First-principles data

crystal & system & method & remark & result \\
\hline
glassy Ga₂O₃ & Ga atom (bonded to 4 O; 3.52 Å from the defect) at an O vacancy with one H 2.9 Å away (charge -1; as H on metal; the missing O was bonded to 3 Ga; the metals nearest to the vacant site are Ga at 1.3 Å, Ga at 1.6 Å, Ga at 2.6 Å, Ga at 3.5 Å and Ga at 3.5 Å) & r2SCAN meta-GGA & such values missed their lab check; a learned potential made the glass; metals trap two of the electrons & ⁷¹Ga quadrupolar coupling constant C_Q -21.1 MHz; asymmetry parameter of the nuclear quadrupole interaction 0.57 \\
reaction Hf(NH3)CpCl3* → Hf(NH3)CpCl2* + Cl* on Hf/N-terminated HfN(100) & - & rev-vdW-DF2 & this method puts whole depositions too far uphill; an adsorbate's ring lies on the surface, and has nearly left its metal & reaction energy at infinite separation of the adsorbed species 0.57 eV \\